Relaxed structures from a DFT study of Mg on Zn's site next to N on O's site in InGaZnO4 (P2/m)

They can include metastable forms and reference structures, such as a clean host or a free molecule. Learned potentials proposed many of the starting structures, and made any amorphous part.

A periodic cell (Ga24In24MgNO95Zn23, charge -1), relaxed in HSE06:
168
Lattice="-6.6269 -7.6318 8.5523 -6.6422 7.5823 -8.6074 -3.3892 -9.5682 -8.6349" pbc="T T T"
Mg -10.034 -1.987 -17.188
N -9.98 -1.959 -15.057
Ga -8.412 -2.884 -14.691
O -13.331 -5.791 -12.839
O -6.72 -5.765 -12.806
O -9.998 -5.761 -12.698
O -8.34 -2.929 -12.741
O -10.005 -0.05 -12.741
O -8.313 2.798 -12.673
O -11.665 -2.926 -12.649
In -11.677 -4.836 -11.688
In -8.357 -4.826 -11.662
In -10.01 -1.972 -11.674
In -6.691 -1.962 -11.65
In -8.34 0.894 -11.653
O -11.692 -6.753 -10.705
O -6.705 -3.882 -10.653
O -8.366 -6.731 -10.565
O -8.362 -1.022 -10.65
O -10.01 -3.881 -10.544
Zn -11.682 -6.75 -8.719
Zn -5.036 -6.714 -8.683
Zn -6.687 -3.866 -8.675
Zn -8.342 -1.007 -8.671
Ga -8.367 -6.745 -8.621
Ga -10.02 -3.885 -8.609
Ga -5.03 -0.999 -8.59
Ga -6.68 1.864 -8.595
O -13.39 -7.734 -8.443
O -6.76 -7.715 -8.416
O -8.406 -4.862 -8.407
O -10.058 -2.003 -8.403
O -6.721 3.742 -8.402
O -9.97 -7.661 -8.321
O -11.62 -4.812 -8.31
O -4.981 -4.772 -8.285
O -6.629 -1.924 -8.287
O -8.279 0.935 -8.288
O -13.397 -9.659 -6.51
O -6.742 -9.624 -6.468
O -15.058 -6.782 -6.509
O -8.385 -6.762 -6.453
O -10.04 -3.898 -6.455
O -11.692 -1.035 -6.46
O -8.359 4.711 -6.451
O -9.958 -9.557 -6.357
O -11.61 -6.714 -6.361
O -3.404 -3.86 -6.425
O -13.25 -3.843 -6.353
O -5.049 -1.009 -6.433
O -6.698 1.863 -6.444
O -4.944 -6.68 -6.344
O -6.611 -3.823 -6.335
O -8.262 -0.962 -6.338
O -9.919 1.891 -6.332
O -4.914 4.795 -6.331
Ga -8.342 -10.526 -6.162
Ga -9.992 -7.678 -6.164
Ga -11.642 -4.829 -6.168
Zn -11.687 -10.543 -6.102
Zn -4.973 -10.481 -6.053
Zn -13.351 -7.715 -6.119
Zn -6.659 -7.686 -6.079
Ga -3.357 -7.719 -6.086
Zn -8.328 -4.822 -6.075
Ga -4.993 -4.805 -6.137
Zn -9.987 -1.955 -6.058
Ga -6.648 -1.938 -6.14
Ga -8.295 0.929 -6.148
Zn -4.994 0.937 -6.057
Zn -6.641 3.816 -6.055
Zn -3.341 -1.927 -6.033
O -8.352 -10.528 -4.215
O -9.998 -7.681 -4.218
O -11.646 -4.836 -4.229
O -5.014 -4.799 -4.19
O -13.293 -1.961 -4.203
O -6.658 -1.942 -4.199
O -8.291 0.924 -4.213
O -9.996 -13.396 -4.096
O -11.646 -10.526 -4.11
O -13.299 -7.684 -4.119
O -6.652 -7.651 -4.082
O -8.303 -4.797 -4.089
O -9.963 -1.934 -4.077
O -3.31 -1.908 -4.051
O -11.612 0.908 -4.059
O -4.971 0.947 -4.075
In -11.671 -12.446 -3.122
In -8.348 -12.432 -3.111
In -10.001 -9.583 -3.101
In -6.684 -9.568 -3.074
In -11.653 -6.731 -3.116
In -8.33 -6.717 -3.094
In -5.015 -6.699 -3.054
In -13.299 -3.876 -3.119
In -9.98 -3.862 -3.1
In -6.661 -3.847 -3.076
In -3.343 -3.835 -3.07
In -8.305 -0.987 -3.092
In -4.99 -0.973 -3.071
In -9.947 1.871 -3.1
In -6.637 1.884 -3.076
In -3.325 1.891 -3.067
In -11.626 -0.998 -3.008
In -1.671 -0.964 -3
O -11.729 -14.347 -2.13
O -6.717 -11.488 -2.081
O -8.36 -8.631 -2.088
O -10.006 -5.785 -2.102
O -3.372 -5.738 -2.051
O -11.652 -2.962 -2.11
O -5.022 -2.895 -2.073
O -6.663 -0.037 -2.081
O -8.303 -14.309 -2.008
O -10.003 -11.482 -1.984
O -11.65 -8.628 -1.981
O -13.296 -5.784 -1.987
O -6.67 -5.751 -1.956
O -8.31 -2.897 -1.967
O -9.905 -0.011 -1.989
O -5.02 -8.604 -1.938
O -1.683 -2.904 -1.946
O -3.358 0 -1.947
Ga -8.368 -14.338 -0.051
Zn -6.684 -11.468 -0.1
Zn -8.328 -8.614 -0.098
Zn -9.973 -5.762 -0.116
Zn -3.352 -5.735 -0.07
Zn -11.617 -2.901 -0.107
Zn -4.998 -2.882 -0.086
Zn -6.641 -0.028 -0.094
Ga -10.009 -11.488 -0.042
Ga -5.029 -8.61 0.001
Ga -6.676 -5.757 -0.007
Ga -8.318 -2.901 -0.021
Ga -1.701 -2.872 0.008
Ga -9.964 -0.055 -0.03
Ga -3.342 -0.035 0.008
O -9.958 -15.229 0.056
O -11.532 -0.982 0.072
O -1.758 -1.011 0.094
O -8.397 -12.45 0.169
O -10.048 -9.604 0.161
O -11.695 -6.748 0.164
O -5.066 -6.728 0.188
O -6.71 -3.876 0.18
O -8.343 -1.022 0.179
O -6.627 -9.535 0.292
O -8.274 -6.679 0.282
O -9.909 -3.833 0.281
O -3.299 -3.802 0.315
O -4.948 -0.949 0.306
O -6.693 -5.768 2.142
O -8.334 -2.914 2.147
O -8.252 -8.566 2.244
O -9.896 -5.71 2.251
O -4.927 -2.84 2.277
Ga -9.945 -3.82 2.438
Zn -8.332 -12.437 2.499
Ga -6.644 -9.543 2.472
Ga -8.289 -6.686 2.472
Ga -3.303 -3.8 2.464
Zn -4.994 -6.685 2.572
Zn -6.637 -3.835 2.556
O -8.292 -6.694 4.404
In -6.626 -5.735 5.603
O -6.669 -7.657 6.554

A periodic cell (Ga24In24MgNO95Zn23, charge +1), relaxed in HSE06:
168
Lattice="-6.6269 -7.6318 8.5523 -6.6422 7.5823 -8.6074 -3.3892 -9.5682 -8.6349" pbc="T T T"
Mg -9.913 -1.929 -16.945
O -9.911 -1.927 -14.937
O -13.35 -5.805 -12.829
O -6.706 -5.769 -12.79
O -8.352 -2.915 -12.766
O -10.001 -0.084 -12.775
O -10.021 -5.757 -12.698
O -8.318 2.771 -12.683
O -11.628 -2.913 -12.648
In -11.681 -4.844 -11.676
In -8.37 -4.829 -11.671
In -10 -1.974 -11.623
In -6.684 -1.95 -11.629
In -8.338 0.889 -11.643
O -11.718 -6.762 -10.697
O -6.727 -3.875 -10.659
O -8.383 -6.727 -10.578
O -8.365 -1.021 -10.639
O -10.015 -3.882 -10.539
Ga -13.322 -9.618 -8.651
Zn -11.672 -6.737 -8.706
Zn -5.026 -6.73 -8.692
Zn -6.693 -3.868 -8.673
Zn -8.343 -0.997 -8.655
Ga -8.37 -6.739 -8.634
Ga -10.025 -3.89 -8.599
Ga -5.033 -0.997 -8.578
Ga -6.691 1.859 -8.58
O -13.391 -7.737 -8.486
O -6.757 -7.704 -8.455
O -8.411 -4.862 -8.414
O -10.073 -1.997 -8.393
O -6.714 3.739 -8.407
O -9.969 -7.656 -8.322
O -11.636 -4.8 -8.305
O -4.979 -4.788 -8.308
O -6.634 -1.926 -8.297
O -8.301 0.946 -8.279
O -13.346 -9.614 -6.474
O -6.664 -9.634 -6.511
O -14.997 -6.774 -6.485
O -8.371 -6.768 -6.463
O -10.034 -3.91 -6.462
O -8.353 4.765 -6.464
O -9.925 -9.552 -6.37
O -11.596 -6.697 -6.36
O -3.403 -3.888 -6.448
O -6.615 -3.825 -6.353
O -11.68 -1.026 -6.382
O -5.067 -1.009 -6.443
O -6.73 1.866 -6.43
O -4.948 -6.688 -6.345
O -13.24 -3.814 -6.305
O -8.265 -0.955 -6.349
O -9.949 1.894 -6.283
O -4.917 4.776 -6.294
Ga -8.299 -10.51 -6.201
Ga -9.98 -7.672 -6.169
Ga -5.007 -4.802 -6.155
Ga -6.659 -1.941 -6.151
Ga -14.912 -10.558 -6.127
Zn -11.638 -10.533 -6.088
Zn -13.301 -7.686 -6.065
Zn -6.665 -7.694 -6.101
Ga -3.327 -7.604 -6.077
Ga -11.638 -4.816 -6.148
Zn -8.324 -4.83 -6.079
Zn -9.964 -1.971 -6.101
Zn -3.361 -1.943 -6.09
Ga -8.322 0.928 -6.132
Zn -5.011 0.937 -6.067
Zn -6.661 3.807 -6.057
Zn -5 -10.504 -5.981
O -8.323 -10.504 -4.24
O -10 -7.676 -4.221
O -11.647 -4.825 -4.201
O -5.035 -4.824 -4.21
O -6.687 -1.959 -4.207
O -8.359 0.905 -4.186
O -10.007 -13.297 -4.145
O -11.645 -10.506 -4.102
O -13.291 -7.681 -4.086
O -6.651 -7.668 -4.103
O -8.301 -4.815 -4.091
O -9.909 -1.994 -4.108
O -3.395 -1.964 -4.107
O -13.299 -1.909 -4.136
O -5.01 0.955 -4.093
O -11.747 0.833 -3.938
In -11.686 -12.408 -3.104
In -8.341 -12.396 -3.127
In -9.991 -9.573 -3.109
In -6.68 -9.563 -3.082
In -11.646 -6.734 -3.087
In -8.328 -6.73 -3.11
In -5.026 -6.717 -3.082
In -13.315 -3.899 -3.098
In -9.964 -3.899 -3.077
In -6.672 -3.86 -3.079
In -3.384 -3.883 -3.1
In -11.55 -1.107 -3.145
In -8.308 -1.005 -3.072
In -5.05 -0.987 -3.105
In -1.801 -1.039 -3.106
In -9.981 1.86 -3.053
In -6.663 1.881 -3.082
In -3.358 1.888 -3.063
O -11.698 -14.356 -2.137
O -6.709 -11.476 -2.087
O -8.352 -8.63 -2.086
O -9.993 -5.801 -2.08
O -3.397 -5.78 -2.065
O -11.65 -2.933 -2.094
O -5.041 -2.911 -2.077
O -6.695 -0.036 -2.079
O -8.386 -14.325 -2.016
O -9.992 -11.472 -1.984
O -11.636 -8.629 -1.964
O -13.297 -5.79 -1.97
O -6.673 -5.767 -1.96
O -1.741 -2.998 -2.007
O -9.994 -0.07 -1.978
O -3.458 -0.004 -2.02
O -5.026 -8.603 -1.938
O -8.319 -2.913 -1.95
O -0.801 -0.479 -1.334
Ga -8.342 -14.318 -0.052
Zn -6.676 -11.445 -0.104
Zn -8.327 -8.608 -0.109
Zn -9.97 -5.77 -0.098
Zn -3.361 -5.729 -0.088
Zn -11.624 -2.902 -0.096
Zn -4.974 -2.875 -0.098
Ga -1.676 -2.869 -0.075
N -1.595 -0.926 -0.117
Zn -6.616 -0.024 -0.094
Ga -3.311 -0.014 -0.087
Ga -10.006 -11.49 -0.041
Ga -5.03 -8.598 -0.009
Ga -6.673 -5.757 -0.033
Ga -8.323 -2.905 -0.006
O -9.925 -15.227 0.23
O -8.377 -12.446 0.165
O -10.036 -9.602 0.186
O -11.697 -6.741 0.189
O -5.075 -6.725 0.224
O -6.704 -3.885 0.207
O -8.334 -1.018 0.17
O -6.622 -9.514 0.328
O -8.256 -6.679 0.329
O -9.922 -3.839 0.298
O -3.267 -3.803 0.323
O -11.505 -0.974 0.282
O -4.908 -0.933 0.3
O -8.348 -2.894 2.134
O -6.689 -5.754 2.236
O -8.254 -8.569 2.312
O -9.882 -5.724 2.296
O -4.903 -2.822 2.257
Zn -8.312 -12.414 2.503
Ga -6.64 -9.523 2.474
Ga -8.277 -6.691 2.469
Ga -9.932 -3.837 2.452
Zn -6.626 -3.795 2.49
Ga -3.293 -3.789 2.45
Zn -5.003 -6.68 2.576
O -8.253 -6.726 4.466
In -6.679 -5.597 5.443

A periodic cell (Ga24In24MgNO95Zn23, charge +2, net moment 1 μB), relaxed in HSE06:
168
Lattice="-6.6269 -7.6318 8.5523 -6.6422 7.5823 -8.6074 -3.3892 -9.5682 -8.6349" pbc="T T T"
O -9.977 -1.864 -15.031
Ga -8.357 -2.898 -14.74
O -13.309 -5.777 -12.864
O -8.383 -2.891 -12.798
O -9.977 -5.776 -12.694
O -6.61 -5.825 -12.687
O -11.629 -2.888 -12.683
O -10.027 -0.064 -12.673
O -8.328 2.782 -12.663
In -11.666 -4.832 -11.713
In -8.354 -4.821 -11.681
In -6.712 -1.91 -11.686
In -10.015 -1.987 -11.581
In -8.331 0.916 -11.571
O -11.678 -6.75 -10.718
O -6.684 -3.873 -10.712
O -8.324 -6.756 -10.606
O -10.001 -3.899 -10.553
O -8.358 -1.024 -10.637
Ga -13.372 -9.613 -8.659
Zn -11.69 -6.73 -8.734
Ga -8.414 -6.742 -8.652
Zn -6.705 -3.84 -8.712
Ga -10.024 -3.894 -8.602
Ga -11.684 -1.045 -8.568
Zn -8.34 -1.012 -8.648
Ga -5.033 -1.01 -8.596
Ga -6.669 1.863 -8.575
Ga -8.323 4.706 -8.581
O -13.406 -7.721 -8.462
O -6.821 -7.714 -8.464
O -8.4 -4.867 -8.451
O -10.06 -2.012 -8.422
O -6.7 3.749 -8.373
O -9.996 -7.651 -8.34
Mg -5.254 -6.658 -8.287
O -11.636 -4.802 -8.321
O -5.016 -4.763 -8.319
O -6.63 -1.933 -8.293
O -8.268 0.931 -8.299
O -15.167 -6.827 -6.602
O -13.406 -9.593 -6.51
O -6.748 -9.588 -6.464
O -8.4 -6.751 -6.464
O -10.039 -3.915 -6.475
O -11.69 -1.074 -6.469
O -9.948 -9.533 -6.387
O -11.633 -6.705 -6.368
O -13.284 -3.869 -6.363
O -3.413 -3.882 -6.433
O -5.048 -1.044 -6.439
O -9.893 1.898 -6.35
O -6.701 1.856 -6.447
O -8.327 4.731 -6.448
O -4.967 -6.689 -6.335
O -6.618 -3.834 -6.315
O -8.26 -0.972 -6.349
Zn -11.682 -10.495 -6.159
Ga -8.35 -10.518 -6.166
Ga -10.013 -7.659 -6.166
Ga -11.656 -4.822 -6.175
Ga -8.288 0.914 -6.152
O -4.89 4.78 -6.231
Zn -5.044 -10.497 -6.053
Zn -13.379 -7.659 -6.127
Zn -8.337 -4.82 -6.059
Ga -5.005 -4.754 -6.055
Zn -9.972 -1.976 -6.073
Ga -6.653 -1.948 -6.133
Zn -5.011 0.9 -6.102
Zn -6.761 -7.696 -5.968
Zn -3.343 -1.941 -6.025
Zn -6.629 3.79 -6.045
Ga -3.385 -7.65 -5.901
O -8.358 -10.51 -4.216
O -11.652 -10.41 -4.163
O -9.997 -7.653 -4.223
O -11.648 -4.819 -4.231
O -5.007 -4.824 -4.151
O -13.292 -1.979 -4.214
O -6.665 -1.965 -4.187
O -8.28 0.89 -4.21
O -13.343 -7.63 -4.131
O -8.296 -4.808 -4.076
O -9.926 -1.967 -4.092
O -11.508 0.846 -4.14
O -5.042 0.873 -4.109
O -10.074 -13.42 -4.042
O -6.638 -7.635 -4.032
O -3.31 -1.919 -4.033
In -11.651 -12.284 -3.245
In -3.433 1.799 -3.183
In -8.332 -12.415 -3.139
In -6.68 -9.564 -3.062
In -9.994 -9.532 -3.095
In -11.66 -6.715 -3.127
In -8.34 -6.707 -3.071
In -13.296 -3.879 -3.115
In -9.977 -3.877 -3.102
In -6.671 -3.854 -3.062
In -11.588 -1.051 -3.094
In -8.303 -1.007 -3.07
In -5.015 -1.019 -3.06
In -9.888 1.855 -3.137
In -6.651 1.864 -3.071
In -3.336 -3.837 -3.038
In -1.658 -0.981 -3.017
In -5.032 -6.692 -2.947
O -8.214 -14.309 -2.117
O -6.698 -11.478 -2.101
O -8.357 -8.615 -2.076
O -10.016 -5.779 -2.09
O -11.637 -2.952 -2.091
O -5.027 -2.917 -2.05
O -6.667 -0.054 -2.057
O -10.029 -11.474 -2.027
O -11.666 -8.608 -1.989
O -13.28 -5.763 -1.965
O -3.375 -5.733 -2.006
O -9.946 -0.05 -1.957
O -3.332 0.009 -1.959
O -5.035 -8.612 -1.901
O -6.69 -5.741 -1.911
O -8.317 -2.91 -1.944
O -1.668 -2.885 -1.918
O -10.808 -14.731 -1.349
N -10.086 -15.161 -0.285
Ga -8.316 -14.313 -0.192
Ga -10.039 -11.496 -0.068
Zn -6.696 -11.459 -0.111
Zn -8.349 -8.605 -0.092
Zn -9.982 -5.76 -0.126
Zn -11.612 -2.919 -0.118
Zn -5.004 -2.887 -0.07
Zn -0.033 -0.065 -0.055
Zn -6.647 -0.028 -0.076
Ga -6.688 -5.751 0.021
Zn -3.343 -5.727 -0.024
Ga -8.325 -2.902 -0.024
Ga -3.361 -0.02 -0.007
O -8.418 -12.461 0.109
O -10.049 -9.619 0.147
O -11.68 -6.754 0.195
O -5.08 -6.727 0.224
O -6.725 -3.871 0.243
O -8.372 -1.03 0.216
O -1.751 -0.987 0.181
O -6.662 -9.533 0.319
O -8.29 -6.665 0.345
O -9.908 -3.835 0.342
O -3.291 -3.779 0.343
O -11.586 -0.981 0.298
O -4.938 -0.954 0.313
O -6.687 -5.768 2.221
O -8.34 -2.89 2.24
O -8.266 -8.55 2.313
O -4.933 -2.834 2.313
O -9.906 -5.713 2.364
Zn -8.349 -12.46 2.501
Ga -6.663 -9.562 2.454
Ga -8.293 -6.677 2.464
Zn -4.958 -6.707 2.484
Ga -9.919 -3.834 2.453
Zn -6.64 -3.823 2.543
Ga -3.29 -3.79 2.452
O -8.279 -6.621 4.49
In -6.481 -5.803 5.4
O -6.597 -7.688 6.498

A periodic cell (Ga24In24MgNO95Zn23, charge +3, net moment 2 μB), relaxed in HSE06:
168
Lattice="-6.6269 -7.6318 8.5523 -6.6422 7.5823 -8.6074 -3.3892 -9.5682 -8.6349" pbc="T T T"
O -9.964 -1.925 -14.932
Ga -8.35 -2.92 -14.724
O -13.357 -5.801 -12.817
O -8.364 -2.906 -12.788
O -6.754 -5.87 -12.696
O -10.013 -5.781 -12.68
O -11.648 -2.902 -12.67
O -10.026 -0.043 -12.723
O -8.357 2.835 -12.683
In -11.684 -4.838 -11.7
In -8.388 -4.823 -11.666
In -6.708 -1.886 -11.666
In -10.009 -1.979 -11.638
In -8.336 0.93 -11.626
O -6.687 -3.84 -10.758
O -11.705 -6.758 -10.697
O -8.374 -1.002 -10.652
O -8.371 -6.777 -10.589
O -10.014 -3.882 -10.549
N -5.003 -5.81 -10.032
O -5.004 -5.145 -8.96
Zn -6.855 -3.779 -8.805
Ga -15 -6.797 -8.669
Zn -11.685 -6.752 -8.712
Zn -13.286 -3.872 -8.708
Zn -8.353 -0.986 -8.673
Ga -13.367 -9.629 -8.644
Ga -8.384 -6.783 -8.648
Ga -10.035 -3.892 -8.612
Ga -11.674 -1.03 -8.568
Ga -5.015 -0.969 -8.6
Ga -6.678 1.881 -8.587
Ga -8.32 4.721 -8.57
O -6.772 -7.771 -8.543
O -13.394 -7.746 -8.459
O -8.415 -4.887 -8.464
O -10.052 -2.011 -8.401
O -6.703 3.759 -8.381
O -9.982 -7.679 -8.342
O -11.622 -4.816 -8.304
O -6.617 -1.93 -8.326
O -8.266 0.938 -8.291
Mg -5.059 -7.06 -8.234
O -3.541 -3.968 -6.675
O -13.403 -9.603 -6.509
O -6.741 -9.587 -6.461
O -15.058 -6.778 -6.504
O -8.358 -6.775 -6.514
O -10.019 -3.922 -6.472
O -6.526 -3.906 -6.517
O -11.685 -1.048 -6.474
O -5.047 -1.037 -6.485
O -9.931 -9.535 -6.375
O -11.601 -6.707 -6.373
O -13.273 -3.843 -6.362
O -8.239 -0.979 -6.363
O -9.9 1.903 -6.358
O -6.706 1.862 -6.447
O -8.35 4.717 -6.43
O -4.957 -6.667 -6.347
O -4.912 4.764 -6.257
Zn -11.669 -10.475 -6.179
Ga -9.987 -7.665 -6.172
Ga -11.647 -4.823 -6.183
Ga -6.636 -1.974 -6.2
Ga -8.289 0.917 -6.161
Ga -8.34 -10.519 -6.148
Zn -13.32 -7.677 -6.096
Zn -8.311 -4.84 -6.112
Zn -9.968 -1.97 -6.11
Zn -3.348 -1.948 -6.082
Zn -5.019 0.913 -6.107
Zn -5.04 -10.508 -6.044
Ga -3.305 -7.672 -5.986
Zn -6.645 3.788 -6.03
Zn -6.752 -7.714 -5.932
Ga -5.012 -4.816 -5.925
O -6.656 -2.021 -4.263
O -8.345 -10.514 -4.208
O -11.637 -10.312 -4.161
O -9.967 -7.619 -4.227
O -11.658 -4.816 -4.242
O -13.283 -1.961 -4.206
O -8.313 0.904 -4.218
O -13.313 -7.617 -4.11
O -8.263 -4.803 -4.131
O -4.99 -4.812 -4.103
O -9.95 -1.953 -4.127
O -3.327 -1.965 -4.094
O -11.523 0.862 -4.111
O -5.067 0.859 -4.118
O -10.041 -13.438 -4.002
O -6.617 -7.616 -4.016
In -11.732 -12.282 -3.562
In -9.987 -3.872 -3.181
In -8.312 -0.995 -3.161
In -8.347 -12.419 -3.082
In -6.676 -9.567 -3.056
In -9.974 -9.507 -3.102
In -11.645 -6.698 -3.108
In -8.325 -6.683 -3.071
In -13.297 -3.865 -3.111
In -6.668 -3.856 -3.061
In -11.597 -1.04 -3.077
In -5.029 -1.038 -3.108
In -1.676 -0.976 -3.072
In -3.481 1.792 -3.15
In -9.928 1.852 -3.067
In -6.681 1.856 -3.071
In -3.321 -3.818 -2.966
In -5.01 -6.71 -2.914
O -6.702 -11.481 -2.078
O -8.335 -8.587 -2.08
O -9.994 -5.732 -2.092
O -11.621 -2.948 -2.093
O -6.69 -0.092 -2.089
O -8.347 -14.353 -2.009
O -9.956 -11.389 -1.998
O -11.636 -8.579 -1.969
O -13.294 -5.746 -1.98
O -3.358 -5.734 -2.004
O -8.324 -2.899 -2.03
O -5.044 -2.904 -2.043
O -9.936 -0.073 -1.951
O -3.349 -0.041 -1.992
O -5.018 -8.62 -1.899
O -6.681 -5.712 -1.9
O -1.663 -2.852 -1.92
Ga -8.32 -2.888 -0.175
Ga -9.815 -11.383 -0.124
Zn -8.295 -8.546 -0.113
Zn -9.973 -5.726 -0.118
Zn -11.602 -2.928 -0.109
Zn -5.009 -2.888 -0.052
Zn -13.244 -0.103 -0.127
Zn -6.642 -0.042 -0.104
Ga -6.683 -5.729 0.038
Zn -3.338 -5.716 -0.015
Ga -3.364 -0.078 -0.034
O -9.938 -15.317 0.143
O -8.35 -12.486 0.141
O -9.994 -9.556 0.187
O -11.678 -6.715 0.182
O -5.079 -6.711 0.207
O -1.726 -0.974 0.194
O -6.653 -9.522 0.32
O -8.284 -6.639 0.346
O -6.77 -3.834 0.28
O -3.291 -3.768 0.32
O -8.357 -1.073 0.255
O -11.565 -1.006 0.292
O -4.946 -0.963 0.314
O -9.84 -3.787 0.389
O -6.684 -5.759 2.215
O -8.259 -8.536 2.343
O -9.912 -5.716 2.328
O -4.933 -2.838 2.309
Zn -8.344 -12.424 2.493
Ga -6.649 -9.54 2.459
Ga -8.296 -6.66 2.47
Zn -4.955 -6.694 2.512
Ga -9.943 -3.838 2.461
Zn -6.636 -3.821 2.55
Ga -3.303 -3.798 2.488
O -8.362 -2.879 2.639
O -8.302 -6.573 4.508
In -6.496 -5.798 5.449
O -6.653 -7.638 6.485

A periodic cell (Ga24In24MgNO95Zn23, charge +4, net moment 1 μB), relaxed in HSE06:
168
Lattice="-6.6269 -7.6318 8.5523 -6.6422 7.5823 -8.6074 -3.3892 -9.5682 -8.6349" pbc="T T T"
O -9.929 -2 -14.969
O -8.327 -2.967 -12.825
O -9.934 -0.129 -12.848
O -9.984 -5.724 -12.724
O -11.66 -2.902 -12.713
O -8.338 2.792 -12.655
O -6.691 -5.773 -12.643
In -11.692 -4.818 -11.731
In -9.985 -2.012 -11.714
In -6.706 -1.978 -11.661
In -8.323 0.876 -11.669
In -8.384 -4.811 -11.622
O -11.705 -6.715 -10.717
O -8.376 -1.043 -10.672
O -6.744 -3.863 -10.626
O -8.382 -6.705 -10.519
O -10.019 -3.877 -10.55
Zn -11.678 -6.729 -8.728
Zn -6.711 -3.849 -8.693
Ga -11.638 -1.09 -8.663
Zn -8.355 -1.004 -8.704
Ga -6.724 -9.588 -8.59
Ga -14.985 -6.761 -8.613
Ga -8.375 -6.728 -8.595
Zn -5.04 -6.74 -8.602
Ga -10.02 -3.885 -8.613
Ga -5.021 -0.989 -8.579
Ga -6.67 1.858 -8.604
O -13.373 -7.752 -8.459
O -6.781 -7.706 -8.371
O -10.043 -2.017 -8.401
O -6.712 3.741 -8.386
O -9.967 -7.651 -8.293
O -11.606 -4.8 -8.295
O -8.396 -4.842 -8.327
O -8.275 0.928 -8.294
O -5.025 -4.759 -8.224
O -6.643 -1.934 -8.226
O -13.321 -9.682 -6.539
O -14.999 -6.783 -6.508
O -6.689 1.851 -6.459
O -8.384 4.671 -6.453
O -9.995 -9.6 -6.426
O -6.781 -9.622 -6.437
O -8.408 -6.754 -6.362
O -11.619 -6.709 -6.378
O -10.052 -3.887 -6.391
O -3.381 -3.864 -6.44
O -13.254 -3.836 -6.358
O -11.661 -1.053 -6.382
O -5.028 -0.973 -6.444
O -9.956 1.909 -6.393
O -4.831 4.715 -6.382
O -4.951 -6.718 -6.329
O -8.305 -0.924 -6.293
Ga -14.939 -10.584 -6.219
Ga -8.379 -10.546 -6.167
Ga -10.025 -7.694 -6.207
Ga -3.313 -7.694 -6.186
Ga -11.656 -4.831 -6.178
Ga -4.957 -4.827 -6.2
Ga -6.66 -1.844 -6.217
Ga -8.315 0.97 -6.203
Zn -5.039 -10.536 -6.097
Zn -13.308 -7.72 -6.122
Zn -6.69 -7.682 -6.076
Zn -8.362 -4.809 -6.085
O -6.58 -3.773 -6.054
Zn -6.645 3.785 -6.078
Zn -11.666 -10.501 -5.961
Zn -9.97 -1.972 -6.012
Zn -3.338 -1.926 -6.021
Zn -4.999 0.951 -6.028
O -6.77 -13.336 -4.251
O -10.066 -7.761 -4.259
O -8.33 1.062 -4.254
O -8.382 -10.559 -4.228
O -11.69 -4.875 -4.228
O -4.908 -4.89 -4.224
O -13.282 -1.963 -4.199
O -6.677 -1.738 -4.226
O -13.31 -7.727 -4.133
O -10.016 -13.38 -3.989
O -11.644 -10.591 -4.047
O -6.646 -7.556 -4.035
O -8.293 -4.75 -4.007
O -3.329 -1.907 -4.04
O -11.615 0.923 -4.047
O -4.936 0.997 -4.039
O -9.809 -2.029 -3.937
In -6.507 -3.708 -3.675
In -8.444 -6.777 -3.261
In -4.881 -6.784 -3.201
In -8.31 -0.761 -3.219
In -10.014 -9.607 -3.054
In -6.686 -9.567 -3.102
In -11.705 -6.783 -3.113
In -10.104 -3.966 -3.104
In -13.334 -3.883 -3.123
In -11.625 -1.012 -3.07
In -1.664 -0.97 -3.05
In -9.984 1.935 -3.07
In -6.628 1.947 -3.083
In -8.351 -12.413 -3.012
In -3.319 -3.825 -3.011
In -4.961 -0.918 -3.027
In -11.663 -12.447 -2.947
In -3.32 1.884 -2.922
O -10.012 -5.872 -2.159
O -5.075 -2.899 -2.151
O -6.694 -11.458 -2.076
O -8.35 -8.611 -2.122
O -3.403 -5.787 -2.07
O -11.696 -2.936 -2.142
O -6.692 0.008 -2.093
O -11.692 -14.373 -2.02
O -11.677 -8.662 -1.963
O -5.006 -8.599 -1.992
O -13.313 -5.79 -1.99
O -9.951 -0.009 -2.006
O -8.35 -14.326 -1.949
O -10.005 -11.477 -1.911
O -1.679 -2.866 -1.925
O -3.306 -0.016 -1.899
O -6.86 -5.542 -1.63
N -7.222 -4.289 -1.515
O -9.856 -3.807 -0.265
Zn -9.977 -5.778 -0.155
O -6.898 -3.896 -0.223
Zn -11.637 -2.923 -0.154
Zn -6.676 -11.465 -0.08
Zn -8.342 -8.673 -0.129
Zn -3.337 -5.735 -0.087
Mg -4.954 -2.837 -0.148
Zn -13.269 -0.084 -0.085
Ga -9.969 -0.043 -0.066
Zn -6.629 -0.009 -0.103
Ga -9.998 -11.483 0.027
Ga -1.689 -2.879 0.016
O -8.353 -1.077 -0.015
O -11.682 -6.738 0.142
O -8.388 -12.46 0.168
O -10.046 -9.601 0.178
O -5.042 -6.803 0.188
O -3.309 -3.79 0.241
O -1.732 -0.996 0.25
O -9.944 -15.287 0.274
O -6.613 -9.512 0.303
Ga -6.679 -6.032 0.298
Ga -8.497 -2.836 0.33
O -11.537 -0.998 0.258
O -4.938 -0.942 0.257
O -8.339 -6.76 0.371
O -5.027 -2.881 2.105
O -6.708 -5.717 2.16
O -9.902 -5.645 2.208
O -8.368 -2.99 2.177
O -8.243 -8.567 2.316
Ga -3.35 -3.804 2.447
Zn -8.306 -12.43 2.522
Ga -6.632 -9.544 2.476
Ga -8.356 -6.709 2.534
Zn -4.934 -6.728 2.619
Ga -9.982 -3.877 2.724
Zn -6.605 -3.835 2.766
O -8.308 -6.646 4.43
In -6.631 -5.744 5.629
O -6.659 -7.671 6.54
